Simulation summary

Within DFT-PBEsol, a (001) slab of lithium hexafluoroplatinate(IV) (Li₂PtF₆) (P4₂/mnm, #136) (4.6 Å film) is found to have an ionization potential of 6.71 eV.
Within HSE06@PBE, a GaAl₂PAs₂(010) slab (Imm2, #44) (12.0 Å film) is found to have an ionization potential of 5.67 eV.
a BaPI(010) slab (Cc, #9) (7.6 Å film) was studied in DFT-PBE (remark: doubtful: the cells may differ in a second way, such as a distortion that only some of them made, so their differences needn't come from the stated change), where its ionization potential equals 4.35 eV.
Within LAK, an ordered In₀.₅Al₀.₅P₀.₅As₀.₅(112̄0) slab (R3m, #160) (8.2 Å film) is found to have an ionization potential of 5.62 eV.
Within PBE0@PBE, a (110) slab of strontium carbonate (SrCO₃) (Pnma, #62) (5.6 Å film) is found to have an ionization potential of 7.66 eV.
A (010) slab of chromium(II) fluoride (CrF₂) (P2₁/c, #14) (9.3 Å film) was studied in PBE+U, where its ionization potential equals 5.40 eV.
Within vdW-DF-cx, a sheet of MnNi2Cl6 (C2/m) (1 layer) is found to have an ionization potential of 6.21 eV.
a Cd₂AsBr(112̄0) slab (P3m1, #156) (6.7 Å film) was studied in DFT-PBEsol, where its ionization potential equals 5.30 eV.
Within HSE06@PBE, an ultrathin sheet of In₅GaSe₆ (Cm, #8) (2 layers) (remark: doubtful) is found to have an ionization potential of 5.93 eV.
The (11-20) surface of CaZn2Sb2 (P-3m1) (4.4 Å film) was studied in DFT-PBEsol, where its ionization potential equals 4.61 eV.
A sheet of HfZrSe4 (C2/m) (1 layer) was studied in optB88-vdW, where its ionization potential equals 5.72 eV.
Within DFT-PBE, an ultrathin sheet of ordered Sb₂Te₂.₅S₀.₅ is found to have an ionization potential of 4.99 eV.